{"compound": "Ba2LaReO6", "space_group": "Fm-3m", "method": "DFT (r2SCAN)", "unscreened plasma frequency [eV]": 1.84, "root-mean-square Fermi velocity [×10⁵ m/s]": 2.24, "λ × ρ0 [×10⁻¹⁶ Ω m²]": 34.3, "charge-current spin polarization Pj [%]": 100}